| Crystal | Case | Method | Remark | Result |
|---|---|---|---|---|
| InGaZnO4 (amorphous) | O atom (bonded to 2 In and 2 Zn; 3.44 Å from the defect) at interstitial H (charge -1; as a hydroxyl; nearest metals Zn at 2.4 Å, Zn at 2.4 Å, Zn at 2.5 Å, In at 2.7 Å and Ga at 2.8 Å) | r2SCAN | not checked against measurements; a learned potential made the glass; metals trap two of the electrons, and in HSE06 such forms are almost never as stable as charge +1; includes a lasting rearrangement of the glass; without the cell's charged background, about 0.2 eV higher per unit of positive charge; with the core hole its sign may differ | initial-state oxygen 1s core-electron binding energy minus its mean value in the film without defects -0.13 eV; O 1s BE shift (initial state only, same atom, defective minus pristine) -0.02 eV |
| SiH2F(a) → SiH2(a) + F(a) on the Si-terminated (111) face of CoSi2 | - | RPBE//rev-vdW-DF2 | - | reaction barrier measured from the adsorbed reactant 0.46 eV |
| L12 ScPd3 | - | PBEsol + Boltzmann transport | the same calculation in r2SCAN missed its lab check | λ_mfp at 295 K, from ρλ/ρ_e-ph 9.78 nm; λ_e (current-weighted, T = 295 K) 14.7 nm |
| free-standing (101) slab of tetragonal (P42/nmc) Hf0.5Zr0.5O2 with 2 cation layers | indexed on a 3.6 × 3.6 × 5.2 Å cell, Hf and Zr in alternate planes, in-plane lattice relaxed, with areas as cut, bare | r²SCAN on r²SCAN+rVV10 geometries | not checked against measurements; the film left that phase as it relaxed, and what it became depends on the search | slab energy in excess of the bulk crystal divided by the total area of both surfaces 0.872 J/m2; ΔE vs. bulk monoclinic (P21/c) 727.3 meV per cation; absolute vacuum-level difference between the two surfaces 0.00 eV |